Computed values

According to PBEsol, Ti4C3S (space group P6_3/mmc, No. 194) has a density of states within about 0.4 eV of the Fermi energy of 0.266 states/eV per atom, a shear modulus (VRH average) of 168.2 GPa, a modulus of elasticity (Hill average) of 403.8 GPa, an elastic constant C11 of 435.0 GPa, an elastic constant C12 of 102.1 GPa and an elastic constant C13 of 132.7 GPa.
At the PBEsol level, FeNi5(010) (space group Cmmm, No. 65) (film 15.6 angstroms in thickness) shows an E_vac − EF of 4.88 eV.
According to HSE06, a neutral Na vacancy (16-fold site) in Na2AuSn3 (space group P63/mmc) (24-atom cell, from the pure elements) (remark: doubtful: it includes the strain energy of another functional's geometry) has a formation energy E_f of 0.99 eV.
According to N12, the (10-10) surface of PdSn (space group P63/mmc) (7.1 Å film) has a density of states within about 0.2 eV of the Fermi energy of 0.477 states/eV per atom.